## Y2ScRh3, slab model of the (010) surface, ~14 Å slab cut parallel to {110} of the cubic parent structure, with Ir occupying the outermost Rh sites
BEEF-vdW results
near-Fermi-level density of states (DOS, window half-width ≈ 0.2 eV): 0.557 states/eV per atom

## orthorhombic Sr2MgGa3Sn4 (C222)
r2SCAN-L results
near-Fermi-level density of states (DOS, window half-width ≈ 0.4 eV): 0.360 states/eV per atom